Calculated properties

Fe4S2TeSe, sheet by rSCAN (remark: doubtful: it includes the strain energy of another functional's geometry) => mixing energy relative to isostructural Fe2SSe and Fe2STe sheets -1.684 meV/atom